Relaxed structures from a DFT study of an As vacancy near the interface of Al2O3 on In0.5Ga0.5As(110)

They can include metastable forms and reference structures, such as a clean host or a free molecule. Learned potentials proposed many of the starting structures, and made any amorphous part.

A periodic cell (Al120As107Ga60H8In48O180, charge -2, net moment 1 μB), relaxed in HSE06:
523
Lattice="11.849 12.4576 0 -11.849 12.4576 0 0.4713 -0.3127 30.4117" pbc="T T T"
As -4.453 8.237 0.227
As 1.626 8.238 0.217
As 7.366 8.27 0.187
As 1.662 16.579 0.176
As 1.646 20.681 0.212
As -10.218 12.425 0.339
As 1.64 12.438 0.334
As 1.534 4.129 0.356
As -4.036 16.603 0.441
Ga 3.047 6.154 0.521
As 7.831 16.6 0.469
Ga 3.114 18.639 0.52
Ga -2.911 6.437 0.741
Ga -2.887 10.028 0.744
Ga 8.953 10.035 0.741
Ga -2.78 14.367 0.662
Ga 9.107 14.393 0.726
Ga -2.951 18.916 0.675
As -4.104 12.277 0.831
Ga -9.107 10.289 0.876
Ga 2.735 10.295 0.879
As 7.774 12.299 0.859
Ga 2.765 14.547 0.92
Ga -9.143 14.553 0.95
H -3.295 12.29 2.115
H 8.596 12.293 2.135
In 0.222 16.576 2.377
In -5.745 8.184 2.53
In 0.292 8.199 2.485
In 6.043 8.198 2.472
In 0.163 12.348 2.515
In -11.664 12.355 2.543
In -5.755 16.612 2.501
In 0.274 20.669 2.455
As 4.422 6.154 2.581
As -1.364 14.479 2.643
As -7.401 14.561 2.646
In 6.15 16.609 2.564
As -1.409 18.646 2.566
As 4.461 18.606 2.611
As -1.345 2.018 2.726
In 0.255 4.113 2.671
As -1.388 6.184 2.654
As -7.424 10.226 2.659
As -1.389 10.226 2.661
As 4.422 10.265 2.657
In -6.019 12.385 2.711
As 4.48 14.562 2.662
As -1.389 22.696 2.654
In 5.886 12.396 2.759
As -4.172 8.171 4.649
As 7.626 8.227 4.573
As 1.718 12.369 4.642
As -4.215 16.536 4.62
As 1.684 16.547 4.595
Ga -2.84 18.614 4.633
As 1.733 20.649 4.633
Ga 3.13 6.081 4.686
As 1.731 8.173 4.666
Ga -8.799 10.294 4.736
Ga -2.868 10.28 4.672
Ga 3.05 10.259 4.736
Ga 8.986 10.292 4.669
As -10.134 12.384 4.677
As -4.259 12.364 4.67
As 7.646 12.41 4.727
Ga -2.874 14.448 4.655
Ga -8.783 14.518 4.74
Ga 3.06 14.48 4.723
As 7.703 16.533 4.67
Ga 3.124 18.581 4.681
Ga -2.705 6.118 4.799
Ga 9.11 14.48 4.826
As 1.67 4.09 4.947
As 4.473 6.17 6.728
In 0.024 8.145 6.685
In -5.804 8.198 6.705
In 6.056 8.218 6.679
As -1.504 10.284 6.715
In 0.095 12.354 6.702
In 11.882 12.429 6.723
As -1.507 14.428 6.723
In -5.847 16.514 6.701
In 0.08 16.513 6.672
In 6.082 16.511 6.739
As -1.506 18.593 6.716
As 4.459 18.568 6.746
In 0.084 20.673 6.667
As -1.503 22.755 6.716
As -1.269 2.226 6.837
As -1.26 5.881 6.822
As -7.4 10.269 6.765
As 4.45 10.294 6.763
In -5.823 12.365 6.778
In 6.031 12.369 6.789
As -7.417 14.42 6.781
As 4.441 14.458 6.776
In 1.079 4.097 7.737
Ga 2.774 6.114 8.573
Ga -2.791 6.12 8.74
As 1.649 8.322 8.729
Ga -9.116 14.462 8.667
As -4.208 8.179 8.779
As 7.61 8.191 8.784
Ga -8.815 10.208 8.804
Ga -2.881 10.277 8.777
Ga 3.036 10.331 8.805
Ga 8.967 10.271 8.777
As -10.201 12.229 8.776
As 1.666 12.394 8.798
As 7.625 12.359 8.848
Ga -2.885 14.426 8.801
Ga 9.056 14.402 8.757
Ga 3.029 14.452 8.823
As -4.256 16.491 8.79
As 1.647 16.502 8.783
As 7.665 16.488 8.818
Ga -2.89 18.564 8.787
Ga 3.037 18.553 8.771
As 1.662 20.607 8.754
As -4.247 12.353 8.853
In 0.077 3.989 10.645
As 4.279 6.073 10.648
In 5.923 8.113 10.797
In -5.82 8.167 10.842
In 0.074 8.196 10.804
As -7.414 10.239 10.847
As 4.432 10.266 10.85
As -7.599 14.431 10.76
In -5.958 16.469 10.8
In 6.024 16.465 10.848
As 4.437 18.549 10.806
In 0.066 20.641 10.828
As -1.545 22.711 10.85
As -1.538 1.925 10.908
As -1.507 6.1 10.872
As -1.542 10.27 10.85
In 0.076 12.335 10.881
In 11.928 12.319 10.861
In -5.943 12.405 10.864
In 6.001 12.354 10.906
As -1.535 14.407 10.891
As 4.397 14.416 10.899
In 0.07 16.474 10.884
As -1.527 18.552 10.871
As 1.672 4.016 12.805
Ga 3.047 6.083 12.768
Ga -3.02 10.302 12.835
Ga 8.827 10.259 12.833
Ga 3.075 18.552 12.846
Ga -2.927 6.061 12.906
As 7.506 8.131 12.912
As 1.7 8.181 12.859
Ga -8.736 10.237 12.928
Ga 3.109 10.238 12.931
As -10.136 12.287 12.932
Ga -8.802 14.4 12.929
Ga -2.963 14.392 12.932
As -4.372 16.459 12.915
As 1.716 16.477 12.941
Ga -2.983 18.511 12.885
As 1.706 20.627 12.871
As -4.288 8.15 12.962
As 1.712 12.298 12.951
As 7.495 12.343 13.046
As -4.397 12.367 12.996
Ga 3.068 14.386 13
Ga 8.933 14.372 12.973
As 7.545 16.455 12.984
In -0.058 8.176 14.781
As -1.631 10.232 14.83
In -0.063 20.617 14.787
As -1.628 22.671 14.824
In 0.155 4.021 14.944
As -1.526 6.033 14.939
As 4.297 6.087 14.91
In 11.846 12.244 14.89
In -0.016 12.262 14.907
As -1.439 14.418 14.919
As -1.556 18.487 14.914
As -1.405 1.95 14.959
In 5.962 8.11 15.04
As -7.375 10.255 15.033
As 4.474 10.254 15.037
In -5.933 16.475 15.04
In 0.128 16.48 15.009
As 4.321 18.542 14.975
In -5.874 8.122 15.06
As -7.46 14.379 15.093
As 4.416 14.379 15.144
In 5.954 16.474 15.088
In -5.699 12.369 15.328
In 6.161 12.352 15.356
Ga 2.529 6.325 16.632
Ga -9.107 9.927 16.75
Ga 2.739 9.923 16.749
Ga 2.517 18.784 16.664
Ga -2.914 10.243 16.929
Ga 8.94 10.244 16.922
As -4.029 16.3 16.91
Ga -2.871 6.01 17.005
As -10.203 12.208 16.96
As 1.643 12.208 16.966
Ga -9.06 14.399 16.988
Ga 2.791 14.389 17.014
As 7.861 16.283 16.953
Ga -2.896 18.474 16.985
As 1.049 8.189 17.06
As 1.043 20.652 17.066
As -4.287 8.056 17.185
As 7.551 8.061 17.173
Ga -2.412 14.281 17.176
Ga 9.511 14.258 17.236
As 1.437 4.14 17.27
As 1.421 16.589 17.31
As -4.063 12.412 17.427
As 7.81 12.41 17.44
O 3.534 6.651 18.232
H -8.374 9.473 18.203
H 3.472 9.473 18.208
H -4.788 16.337 18.215
O -1.497 9.972 18.296
H 7.106 16.338 18.264
O 3.52 19.107 18.258
O -1.494 22.443 18.292
O -1.139 2.788 18.442
O -1.2 15.203 18.416
O -1.913 5.531 18.836
O -1.934 17.972 18.809
O -8.454 13.927 18.89
O 3.394 13.921 18.905
Al -0.576 4.391 19.034
Al -0.628 16.797 18.982
O -1.39 12.877 19.088
O 10.475 12.912 19.057
O -6.876 16.566 19.112
O 4.969 16.569 19.118
Al -0.826 11.313 19.214
Al 11.019 11.335 19.206
Al -9.737 12.607 19.299
Al 2.108 12.595 19.308
Al 3.808 5.367 19.376
Al 3.854 7.999 19.35
Al 3.805 17.826 19.401
Al 3.852 20.46 19.365
Al -4.791 8.48 19.632
Al 7.063 8.476 19.624
O -6.595 9.101 19.591
O 5.258 9.096 19.587
Al -2.093 9.116 19.746
O -3.773 9.902 19.694
O 8.079 9.898 19.696
Al -2.087 21.58 19.74
O 0.821 11.169 19.775
O 0.817 23.646 19.774
Al -0.704 1.809 19.944
O -3.071 7.681 19.878
Al -0.72 14.243 19.934
O -3.06 20.137 19.858
Al -7.842 15.194 19.961
Al 4.008 15.191 19.974
O -5.549 11.609 20.093
O 6.298 11.61 20.092
O 2.793 4.149 20.204
Al -2.853 6.046 20.246
O -8.597 11.284 20.213
O 3.251 11.271 20.215
O 2.794 16.6 20.218
Al -2.848 18.501 20.234
O 1.104 1.38 20.257
O 2.296 8.372 20.307
O 1.095 13.828 20.255
O 2.302 20.854 20.315
O 0.716 5.733 20.421
O 4.556 6.636 20.387
Al -6.939 10.641 20.391
Al 4.912 10.635 20.387
O -5.913 14.803 20.42
O 5.93 14.803 20.424
Al -5.622 16.524 20.371
Al 6.226 16.525 20.373
O 4.553 19.099 20.404
O -4.506 5.417 20.517
Al 1.937 10.1 20.541
O -4.502 17.873 20.505
O 0.747 18.223 20.454
Al 1.934 22.579 20.542
O -0.914 3.612 20.707
O -0.553 8.547 20.69
O -0.919 16.065 20.674
O -0.551 21.019 20.692
O -1.756 10.733 20.782
O 10.093 10.755 20.772
Al -3.722 11.233 20.768
Al 8.122 11.235 20.762
Al -5.516 13.18 20.77
Al 6.33 13.18 20.773
Al 0.813 7.415 20.887
Al 0.826 19.896 20.907
O -3.788 13.022 21.123
O 8.058 13.024 21.124
O -5.116 7.985 21.41
O 6.742 7.98 21.402
Al 1.671 4.655 21.471
Al 5.894 6.398 21.543
Al 1.673 17.123 21.479
Al -5.953 6.398 21.554
O -8.303 14.639 21.649
O -1.169 13.686 21.697
O 10.678 13.679 21.692
O 3.541 14.633 21.659
Al 1.855 1.819 21.779
Al 1.846 14.28 21.775
O -1.999 18.409 21.847
O -2.011 5.951 21.861
O -6.447 17.044 21.86
O 5.398 17.043 21.864
Al -0.633 9.959 21.98
Al -0.639 22.428 21.976
O -6.848 10.22 22.149
O 5.006 10.214 22.144
O -6.606 12.902 22.076
O 5.242 12.899 22.079
Al -1.614 4.224 22.221
O 1.229 9.972 22.159
Al -2.82 13.903 22.24
Al 9.028 13.901 22.244
Al -1.598 16.68 22.204
O 1.225 22.443 22.159
O -4.074 10.522 22.406
O 7.776 10.522 22.4
O 1.145 3.237 22.498
O 1.135 15.697 22.495
Al -5.364 9.281 22.568
Al 6.491 9.277 22.56
O -3.077 15.636 22.603
O 8.765 15.632 22.615
O 2.624 5.471 22.71
O 0.586 7.108 22.713
O 2.624 17.927 22.728
O 0.591 19.596 22.732
Al -1.201 7.174 22.993
O -10.424 12.996 22.952
O 1.425 12.997 22.953
Al -7.028 14.465 22.973
Al 4.818 14.46 22.983
Al -1.199 19.64 22.985
O 5.168 6.653 23.123
Al -0.37 12.904 23.057
Al 11.479 12.906 23.055
O 5.174 19.106 23.137
O -1.401 8.903 23.197
O -1.411 21.368 23.188
Al 4.322 5.075 23.311
O -0.78 11.263 23.297
O 11.064 11.267 23.297
Al 4.776 11.643 23.261
Al -7.075 11.65 23.262
Al 4.322 17.531 23.32
O -0.699 4.414 23.705
Al 1.982 9.696 23.73
O -2.885 12.927 23.716
O 8.961 12.928 23.722
O -0.699 16.873 23.702
Al 1.979 22.156 23.729
O 2.9 8.213 23.847
Al 1.972 6.653 23.908
O -5.382 14.472 23.866
O 6.462 14.463 23.877
Al 1.974 19.118 23.917
O 2.906 20.679 23.852
Al -3.871 11.422 23.956
Al 7.976 11.421 23.951
O -7.558 15.912 24.015
O 4.292 15.911 24.024
O 3.215 10.939 24.141
O -8.646 10.953 24.141
O -7.751 13.24 24.15
Al -4.224 15.799 24.1
Al 7.618 15.789 24.115
O 6.166 8.748 24.187
O -5.684 8.75 24.195
O -5.569 11.743 24.195
O 6.28 11.736 24.197
O 4.097 13.231 24.156
Al 0.481 3.024 24.276
Al 0.482 15.486 24.281
O -0.652 1.589 24.361
Al 4.54 7.679 24.395
O -0.649 14.047 24.364
Al 4.542 20.137 24.404
Al -9.492 13.045 24.48
Al 2.355 13.055 24.48
O -1.712 6.727 24.616
Al -1.111 10.067 24.601
O -4.907 17.242 24.645
O -1.71 19.191 24.607
Al -1.115 22.525 24.597
O 6.94 17.234 24.662
O 2.075 2.269 24.941
O 3.621 6.051 24.895
O 0.715 9.718 24.92
O 2.077 14.733 24.939
O 3.621 18.515 24.905
O 0.711 22.175 24.919
O -2.961 10.316 24.96
O 8.885 10.315 24.956
Al -2.32 13.775 25.225
Al 9.53 13.773 25.235
Al -0.596 17.824 25.247
Al -0.598 5.362 25.251
Al -5.802 13.194 25.252
Al 6.036 13.179 25.267
O -3.009 15.411 25.343
O 0.924 6.418 25.387
O 8.84 15.408 25.356
O 0.923 18.883 25.392
Al -8.137 15.274 25.548
Al 3.71 15.28 25.558
O 0.253 3.864 25.835
O 0.259 16.328 25.841
Al -5.278 8.517 25.913
Al 6.57 8.524 25.905
Al -8.524 11.07 25.989
Al 3.331 11.073 25.984
O -9.792 12.301 26.043
O 2.063 12.302 26.04
O -4.105 12.974 25.951
O 7.741 12.972 25.963
O -4.301 7.025 26.081
O -7.011 8.19 26.125
O 4.836 8.195 26.115
O -4.304 19.488 26.07
Al -2.554 19.513 26.144
Al -2.551 7.048 26.159
O -6.909 11.47 26.298
O 4.944 11.489 26.301
O -6.818 14.289 26.318
O 5.027 14.293 26.327
Al -4.981 17.79 26.28
Al 6.867 17.784 26.297
O -1.058 10.333 26.375
O -1.061 22.799 26.37
Al 3.797 5.638 26.628
Al 3.796 18.1 26.636
O 3.01 4.01 26.715
O 3.006 16.474 26.722
O -1.63 18.13 26.746
O -1.614 5.674 26.761
O 2.537 9.746 26.824
Al 0.669 9.968 26.776
Al -2.844 10.117 26.785
Al 9.003 10.126 26.782
O 2.532 22.199 26.827
Al 0.664 22.431 26.775
O -4.69 9.836 26.918
O 7.156 9.842 26.913
O -1.741 13.908 26.871
O 10.118 13.91 26.881
O 5.388 5.465 27.059
Al 1.198 6.834 27.139
O 5.385 17.919 27.072
Al 1.195 19.301 27.142
Al 1.335 3.684 27.214
Al -2.847 15.533 27.15
Al 9.007 15.531 27.163
Al 1.335 16.151 27.239
O -2.377 8.388 27.282
O -2.381 20.851 27.269
O 2.915 6.991 27.415
O 2.913 19.45 27.425
Al 3.753 8.594 27.503
O -4.104 16.785 27.474
O 7.748 16.783 27.492
Al 3.752 21.052 27.51
O 0.321 8.294 27.579
O 0.314 20.759 27.582
Al -6.076 10.753 27.676
Al 5.774 10.758 27.677
Al -3.91 12.824 27.716
Al 7.939 12.824 27.728
O 0.964 2.012 27.827
Al -10.079 12.804 27.833
Al 1.772 12.805 27.829
O 0.956 14.461 27.814
O 0.779 5.274 27.941
O 0.76 17.749 27.941
O -2.757 11.494 27.964
O 0.514 11.482 27.957
O 9.094 11.495 27.972
O 0.511 23.941 27.958
Al -6.875 13.688 28.068
Al 4.975 13.693 28.075
O -8.438 13.02 28.231
O 3.411 13.028 28.238
Al -0.75 14.338 28.244
Al -0.746 1.883 28.262
O -1.427 3.534 28.314
O -5.549 12.357 28.274
O 6.3 12.359 28.284
O -3.785 14.469 28.265
O 8.073 14.467 28.28
O -1.43 15.991 28.304
Al -0.977 17.692 28.338
Al -0.958 5.23 28.356
O -7.082 9.595 28.468
O 4.767 9.597 28.459
Al -1.164 8.265 28.626
Al -1.176 20.731 28.617
Al -1.112 11.499 28.785
Al 10.738 11.505 28.797
Al -4.878 15.794 28.849
Al 6.984 15.789 28.873
O 5.46 15.048 29.009
O -6.4 15.053 28.988
O -1.328 19.082 29.335
O -1.303 6.621 29.351
O -1.259 9.83 29.48
O -1.141 13.183 29.492
O 10.721 13.184 29.508
O -1.261 22.288 29.482
H 4.533 5.797 29.729
H 4.648 18.33 29.77
